Calculations on the post-reaction complex in the gas-phase reaction of RuO4 with Si(NH2)3 to give RuO3 and Si(O)(NH2)3 (doublet; second reactant: a molecular model of a K centre, which is a threefold Si with an unpaired electron; surface modeled: silicon nitride) with PBE0-D3(BJ)//ωB97X-D3(BJ) (remark: not checked against measurements) yield an enthalpy at 298 K relative to the separated reactants of -378.5 kJ/mol.

With ωB97M-V//ωB97X-D3(BJ), we obtain for an intermediate of the gas-phase ligand exchange CoCp2 + AlCl3 → CoCpCl + AlCpCl2 (doublet, with both the old and the new bonds) (remark: not checked against measurements) an enthalpy at 298 K relative to the separated reactants of -49.3 kJ/mol.

With PBE0-D3(BJ)//ωB97X-D3(BJ), we obtain for the reactant-side complex on the gas-phase pathway from HfI4 + SiF(OH)(OSiH3)2 to Hf(OSiF(OSiH3)2)I3 + HI (singlet; second reactant: a molecular model of a silanol beside a fluoride; surface modeled: silica) (remark: not checked against measurements) an enthalpy at 298 K relative to the separated reactants of -64.7 kJ/mol.

Calculations on an intermediate of the gas-phase ligand exchange Ni(tmeda)Cl2 + AlH3 → NiH(tmeda)Cl + AlH2Cl (triplet, with both the old and the new bonds; tmeda: tetramethylethylenediamine) with ωB97M-V//ωB97X-D3(BJ) (remark: not checked against measurements) yield an enthalpy at 298 K relative to the separated reactants of -135.3 kJ/mol.

Calculations on the product complex of the gas-phase abstraction RuOF4 + CH3 → RuOF3 + CH3F (doublet) with ωB97M-V//ωB97X-D3(BJ) (remark: not checked against measurements) yield an enthalpy at 298 K relative to the separated reactants of -252.1 kJ/mol.

With r²SCAN-D4//ωB97X-D3(BJ), we obtain for the product complex for the gas-phase silylation reaction Nb(CH3O)5 + Si2H6 → Nb(CH3O)4(SiH3) + SiH3OCH3 (spin multiplicity 1) (remark: not checked against measurements) an enthalpy at 298 K relative to the separated reactants of 2.1 kJ/mol.

Calculations on the pre-reaction complex for the gas-phase abstraction reaction RhH(CO)4 + OH → Rh(CO)4 + H2O (multiplicity = 2) with ωB97M-V//ωB97X-D3(BJ) (remark: not checked against measurements) yield an enthalpy at 298 K relative to the separated reactants of -47.4 kJ/mol.

Calculations on the reactant complex of the gas-phase abstraction Nb(CH3O)5 + H → Nb(CH3O)4(HCHO) + H2 (doublet) with r²SCAN-D4//ωB97X-D3(BJ) (remark: not checked against measurements) yield an enthalpy at 298 K relative to the separated reactants of -3.0 kJ/mol.

Calculations on the reactant complex in the gas-phase reaction of MoO2Br2 with HOSiH2OSiH2OH to give MoO(OSiH2OSiH2OH)(OH)Br2 (singlet; second reactant: a molecular model of a pair of neighbouring silanols; surface modeled: silica) with PBE0-D3(BJ)//ωB97X-D3(BJ) (remark: not checked against measurements) yield an enthalpy at 298 K relative to the separated reactants of -44.4 kJ/mol.

Calculations on the reactant complex of the gas-phase ligand exchange Cu(dmap)2 + SiH2Cl2 → Cu(dmap)Cl + SiH2ClOCH(CH2N(CH3)2)(CH3) (doublet; dmap: 1-dimethylamino-2-propoxide) with ωB97M-V//ωB97X-D3(BJ) (remark: not checked against measurements) yield an enthalpy at 298 K relative to the separated reactants of -68.8 kJ/mol.

Calculations on the gas-phase IrF6 + AlH(CH3)2 ligand-exchange product complex before dissociation into IrHF5 and Al(CH3)2F (spin-3/2 state) with PW6B95-D3(BJ)//ωB97X-D3(BJ) (remark: not checked against measurements; strong spin-orbit coupling is left out) yield an enthalpy at 298 K relative to the separated reactants of -507.7 kJ/mol.

With PBE0-D3(BJ)//ωB97X-D3(BJ), we obtain for the entrance-channel complex of the gas-phase BCl3 + H2O2 → BCl2OOH + HCl protolysis (spin multiplicity 1) (remark: not checked against measurements) an enthalpy at 298 K relative to the separated reactants of -30.5 kJ/mol.

Calculations on the reactant complex of the gas-phase insertion TiCpCl3 + SiH2 → Ti(SiH2Cl)CpCl2 (spin multiplicity 1) with r²SCAN-D4//ωB97X-D3(BJ) (remark: not checked against measurements) yield an enthalpy at 298 K relative to the separated reactants of -98.3 kJ/mol.

Calculations on an intermediate of the gas-phase reaction MoO2Br2 + Si(NH2)3 → MoO2Br + SiBr(NH2)3 (doublet, with both the old and the new bonds; second reactant: a molecular model of a K centre, which is a threefold Si with an unpaired electron; surface modeled: silicon nitride) with r²SCAN-D4//ωB97X-D3(BJ) (remark: not checked against measurements) yield an enthalpy at 298 K relative to the separated reactants of -140.8 kJ/mol.

With PBE0-D3(BJ)//ωB97X-D3(BJ), we obtain for the post-reaction complex in the gas-phase reaction of Si(CH3)3(OCH3) with HOSiH2OSiH2OH to give Si(CH3)3(OSiH2OSiH2OH) and CH3OH (singlet; second reactant: a molecular model of a pair of neighbouring silanols; surface modeled: silica) (remark: not checked against measurements) an enthalpy at 298 K relative to the separated reactants of -68.3 kJ/mol.

With PW6B95-D3(BJ)//ωB97X-D3(BJ), we obtain for the product complex of the gas-phase silylation ScCp2Cl + SiH4 → Sc(SiH3)Cp2 + HCl (spin multiplicity 1) (remark: not checked against measurements) an enthalpy at 298 K relative to the separated reactants of 151.5 kJ/mol.

Calculations on the post-reaction complex in the gas-phase reaction of SiCl3(CH2CH2CH3) with Si(CH3)(OSiH3)3 to give SiCl2(CH3)(CH2CH2CH3) and SiCl(OSiH3)3 (singlet; second reactant: a molecular model of a methyl; surface modeled: a low-k organosilicate) with r²SCAN-D4//ωB97X-D3(BJ) (remark: not checked against measurements) yield an enthalpy at 298 K relative to the separated reactants of -25.3 kJ/mol.

Calculations on the reactant complex of the gas-phase reaction HN(CH3)2 + SiF(OSiH3)3 → HF + Si(OSiH3)3(N(CH3)2) (singlet; second reactant: a molecular model of a fluoride; surface modeled: silica) with r²SCAN-D4//ωB97X-D3(BJ) (remark: not checked against measurements) yield an enthalpy at 298 K relative to the separated reactants of -34.9 kJ/mol.

With PW6B95-D3(BJ)//ωB97X-D3(BJ), we obtain for an intermediate of the gas-phase silylation RuCp2 + SiH4 → Ru(SiH3)Cp + CpH (singlet state, reacting bonds present: old Ru–C and new Ru–Si only) (remark: not checked against measurements) an enthalpy at 298 K relative to the separated reactants of 115.9 kJ/mol.

With PBE0-D3(BJ)//ωB97X-D3(BJ), we obtain for the reactant complex of the gas-phase oxidative addition Ru(C2H5)Cp(CO) + SiH2Cl2 → Ru(SiH2Cl)(C2H5)CpCl(CO) (spin multiplicity 1) (remark: not checked against measurements) an enthalpy at 298 K relative to the separated reactants of -120.7 kJ/mol.

Calculations on an intermediate of the gas-phase silylation Mo(CH2CHCH2)Cp(CO)2 + Si2H6 → Mo(SiH3)Cp(CO)2 + SiH3CH2CHCH2 (singlet, whose only reacting bonds are the old Mo-C and the new Mo-Si, off the path) with ωB97M-V//ωB97X-D3(BJ) (remark: not checked against measurements) yield an enthalpy at 298 K relative to the separated reactants of 59.4 kJ/mol.

With r²SCAN-D4//ωB97X-D3(BJ), we obtain for the reactant complex of the gas-phase ligand exchange Pt(CH3)2(cod) + BH3 → PtH(CH3)(cod) + BH2CH3 (singlet; cod: 1,5-cyclooctadiene) (remark: not checked against measurements) an enthalpy at 298 K relative to the separated reactants of -45.0 kJ/mol.

Calculations on the entrance-channel complex of the gas-phase TiCl4 + H2O2 → Ti(OOH)Cl3 + HCl protolysis (spin multiplicity 1) with PW6B95-D3(BJ)//ωB97X-D3(BJ) (remark: not checked against measurements) yield an enthalpy at 298 K relative to the separated reactants of -31.8 kJ/mol.

With PBE0-D3(BJ)//ωB97X-D3(BJ), we obtain for the product complex for the gas-phase silylation reaction RhCl(CO)2 + Si2H6 → Rh(SiH3)(CO)2 + SiH3Cl (spin multiplicity 1) (remark: not checked against measurements) an enthalpy at 298 K relative to the separated reactants of -139.2 kJ/mol.